r2SCAN+rVV10 predicts that a lone Ru adatom on Ru(0001) capped with one pseudomorphic Cu monolayer (remark: not checked against measurements; the adatom is metastable, as it's lower once it enters or rearranges the surface; it may sink or react before it hops; it's partly embedded in the top layer; the added element's arrangement is assumed) has a hopping diffusion barrier in the easiest direction of 0.496 eV and a barrier for exchange with a surface atom of 0.235 eV.